Experiment gives MgSeO4 (phase not stated) a formation enthalpy of -968.51 kJ/mol, or -1.673 eV/atom (298 K). With r²SCAN, we obtain for MgSeO4 [Cmcm] a ΔH_f of -1.60 eV atom⁻¹.